First-principles data

Q: What does a model fitted to full electron-phonon transport (PBEsol, on bands fitted to HSE06's, with spin-orbit coupling) give for RbMg4As2P in P4/mmm?
A: The best power factor with holes, as a mean over directions, by a model fitted to full matrix elements is 8.0 μW/(cm K²).

Q: What does a model fitted to full electron-phonon transport (PBEsol, on bands fitted to HSE06's, with spin-orbit coupling) give for Ag2Ga2SeS3 in C2 (remark: not converged)?
A: The best power factor with holes, as a mean over directions, by a model fitted to full matrix elements is 7.0 μW/(cm K²).

Q: What does a model fitted to full electron-phonon transport (PBEsol, on bands fitted to HSE06's, with spin-orbit coupling) give for RhAsS in P213?
A: The best power factor with holes, as a mean over directions, by a model fitted to full matrix elements is 58 μW/(cm K²).

Q: What does a model fitted to full electron-phonon transport (PBEsol, on bands fitted to HSE06's, with spin-orbit coupling) give for Ag4HfTe4 in I-42m?
A: The best power factor with holes, as a mean over directions, by a model fitted to full matrix elements is 16 μW/(cm K²).